Computed values

formula & space group & theory & remark & formation energy [eV per atom] \\
\hline
trigonal Co$_{5}$RuNi$_{6}$Cu$_{3}$ & P31m, No. 157 & DFT (PBEsol) & - & 0.0 \\
tetragonal Y$_{5}$CuTe$_{4}$ & I4/m, No. 87 & vdW-DF3-opt1 & doubtful: it includes the strain energy of another functional's geometry & -1.2 \\
orthorhombic HfPtSi & Pnma, No. 62 & r2SCAN+SOC & - & -1.2 \\
tetragonal Be$_{2}$SeTe & I$\bar{4}$2d, No. 122 & PET-MAD-S 1.6 (machine-learned potential) & - & -0.7 \\